DFT results

Q: What does r2SCAN with HSE06's shift give for a-Si22.6Al10.9La8.4O26.8N31.4 (remark: a learned potential made the glass)?
A: The refractive index at a wavelength of 633 nm is 1.960.